Computed values

## Bi2ZnS4 (C2/m)
HSE06 hybrid DFT results
electronic dielectric constant: 9.38
refractive index n: 3.06
optical birefringence: 0.495
reflectivity below the band gap: 0.258
electronic polarizability α<sub>e</sub>: 29.3 Å³ per formula unit